Calculated properties

r2SCAN+U shifted to the HSE06 gap gives FePdF6 in R-3 a calculated energy difference ΔE (absorption onset minus band gap) of 0.28 eV, a direct absorption onset at α = 10 μm⁻¹ of 3.99 eV, a direct absorption coefficient at 589 nm of 0.00 per μm and a maximum theoretical PV efficiency for a 0.5-micrometer-thick absorber (direct absorption only) of 11.8 %.